Simulation summary

formula & case & method & remark & ⁷¹Ga C_Q [MHz] \\
\hline
amorphous InGaZnO$_{4}$ with a low mass density of 5.53 g cm⁻³ & Ga atom (bonded to 4 O; 3.95 Å from the defect) at interstitial H (charge -1; as a hydroxyl; nearest metals Ga at 2.4 Å, In at 2.6 Å, In at 2.7 Å, Ga at 2.7 Å and Ga at 2.9 Å) & LAK on r2SCAN geometries & such values missed their lab check; a learned potential made the glass; metals trap two of the electrons, and in HSE06 such forms are almost never as stable as charge +1 & -19.5 \\